Simulation summary

CuCoSnSe4 (Imma), under biaxial strain of +3% in the (001) plane
functional: PBEsol
volume per atom: 21 A^3/atom